First-principles data

Task: estimate the r²SCAN result for RbAsCl6 (R-3m).
Answer: ion-clamped dielectric constant (r²SCAN) 3.38

Q: What does r²SCAN give for Ba2SbCl (R-3m)?
A: The ion-clamped dielectric constant (r²SCAN) is 6.01.

Q: What does r²SCAN give for TlHgF3 (R3c)?
A: The ion-clamped dielectric constant (r²SCAN) is 3.49.

Task: estimate the r²SCAN result for BaLuF5 (P4/mmm).
Answer: ion-clamped dielectric constant (r²SCAN) 2.58

Q: What does r²SCAN give for HfZr2O6 (C2/c)?
A: The ion-clamped dielectric constant (r²SCAN) is 4.96.

Q: What does r²SCAN give for gamma-CsPbI3 (Pnma)?
A: The ion-clamped dielectric constant (r²SCAN) is 4.98.

Q: What does r²SCAN give for ilmenite AgSbO3 (R-3)?
A: The ion-clamped dielectric constant (r²SCAN) is 4.42.

Task: estimate the r²SCAN result for LiF (Pm-3n).
Answer: ion-clamped dielectric constant (r²SCAN) 1.67
In the lab, LiF (rocksalt, Fm-3m) shows an electronic permittivity of 1.92 (long-wavelength electronic).

Task: estimate the r²SCAN result for Hg3S2Cl2 (F222).
Answer: ion-clamped dielectric constant (r²SCAN) 4.42

Q: What does r²SCAN give for NaLaO2 (I41/amd)?
A: The ion-clamped dielectric constant (r²SCAN) is 3.64.

Task: estimate the r²SCAN result for NaAgTe (Pnma).
Answer: ion-clamped dielectric constant (r²SCAN) 7.82

Q: What does r²SCAN give for Na3CuC4 (R32)?
A: The ion-clamped dielectric constant (r²SCAN) is 3.26.

Task: estimate the r²SCAN result for KIrS2 (R-3m).
Answer: ion-clamped dielectric constant (r²SCAN) 7.84

Q: What does r²SCAN give for Sr2MgP2 (P2_1/c)?
A: The ion-clamped dielectric constant (r²SCAN) is 6.91.

Q: What does r²SCAN give for NaLuSi2O6 (C2/c)?
A: The ion-clamped dielectric constant (r²SCAN) is 2.82.

Q: What does r²SCAN give for SrBiO2I (P2_1/m)?
A: The ion-clamped dielectric constant (r²SCAN) is 4.25.

Q: What does r²SCAN give for MgZnBe2Se4 (I-4)?
A: The ion-clamped dielectric constant (r²SCAN) is 5.47.

Task: estimate the r²SCAN result for MgBeSiO4 (I-4).
Answer: ion-clamped dielectric constant (r²SCAN) 2.67

Task: estimate the r²SCAN result for BaAgTeF (P4/nmm).
Answer: ion-clamped dielectric constant (r²SCAN) 5.74

Q: What does r²SCAN give for NaBiO2 (C2/c)?
A: The ion-clamped dielectric constant (r²SCAN) is 4.76.

Q: What does r²SCAN give for Cs2SrCl4 (I4/mmm)?
A: The ion-clamped dielectric constant (r²SCAN) is 2.39.

Task: estimate the r²SCAN result for Ca3PN (Pnma).
Answer: ion-clamped dielectric constant (r²SCAN) 6.69

Q: What does r²SCAN give for NaLiCO3 (P1)?
A: The ion-clamped dielectric constant (r²SCAN) is 2.27.

Task: estimate the r²SCAN result for NaHfTaWO8 (I-4).
Answer: ion-clamped dielectric constant (r²SCAN) 4.38